Simulation summary

## Ba2Mg6AgAl (R-3m, #166)
DFT-r2SCAN results
real part of the dielectric function at 633 nm: -9.7
Im(ε) at 633 nm: 23

## V5Mo4 (I4/mmm, #139)
DFT-r2SCAN results
real part of the dielectric function at 633 nm: -0.55
Im(ε) at 633 nm: 29

## WMoTeSe2S (P3m1)
r2SCAN+rVV10 results
real part of the dielectric function at 633 nm: 20
Im(ε) at 633 nm: 7.8

## Ni3CuAl2 (Cmmm, #65)
DFT-r2SCAN results
real part of the dielectric function at 633 nm: -7.6
Im(ε) at 633 nm: 16